Al₁₀WNb (P312, trigonal), neutral Al vacancy defect (Vac_Al) (site 4 of 5), 36-atom host supercell, chemical potentials taken from the elemental phases by MACE-MPA-0 (machine-learned potential) => defect formation energy 1.52 eV